Simulation summary

Task: estimate the rev-vdW-DF2 result for S atom adsorbed on bare NiAl(110) (coverage of 1.08 nm⁻²).
Answer: shortest interfacial S-Ni bond, adsorbate S to substrate Ni 2.27 Å